DFT results

With DFT (r2SCAN), we obtain for Cr2Pt6B (Fm-3m, No. 225) a reflectivity at 450 nm of 59 %, a reflectivity at 550 nm of 65 %, a reflectivity at 633 nm of 62 % and a reflectivity at 650 nm of 62 %.
Calculations on L12 Cu3Zn with DFT (r2SCAN) yield an interband part of Im ε(ω) at a photon energy of 3 eV of 7.3 and an interband part of Im ε(ω) at a photon energy of 5 eV of 6.2.
With r²SCAN+rVV10, we obtain for C4H12N2O8SeU (C2/m, No. 12) a cell volume per atom of 11 A^3/atom.
Calculations on Y3MgIr2 (P4/mmm, No. 123) with DFT (r2SCAN) yield an interband part of Im ε(ω) at a photon energy of 3 eV of 9.5 and an interband part of Im ε(ω) at a photon energy of 5 eV of 10.
Calculations on Na4Ga3Si3O12Br (P-43n, No. 218) with DFT (r2SCAN) yield an unsigned quadrupole coupling constant (QCC) of Ga of 4.09 MHz, a highest nuclear quadrupole resonance frequency of gallium of 2.04 MHz, an EFG tensor eigenvalue V_zz for Si of 0.34 ×10²¹ V/m², an electric field gradient asymmetry η at the silicon nucleus of 0.00, an EFG tensor eigenvalue V_zz for O of 7.86 ×10²¹ V/m² and an electric field gradient asymmetry η at the oxygen nucleus of 0.42.
With r²SCAN+rVV10, we obtain for ordered SnI1.5Br0.5 (P-3m1, No. 164) an average atomic basin volume of tin from Bader analysis of 24.8 Å^3, an average atomic basin volume of iodine from Bader analysis of 48.1 Å^3 and an average atomic basin volume of bromine from Bader analysis of 40.0 Å^3.
With DFT (r2SCAN), we obtain for ZrRhPd (Cm, No. 8) an interband part of Im ε(ω) at a photon energy of 3 eV of 22 and an interband part of Im ε(ω) at a photon energy of 5 eV of 13.
With r²SCAN+rVV10, we obtain for La5BiSb4 (Immm) a reflectivity at 450 nm of 38 %, a reflectivity at 550 nm of 37 %, a reflectivity at 633 nm of 35 % and a reflectivity at 650 nm of 35 %.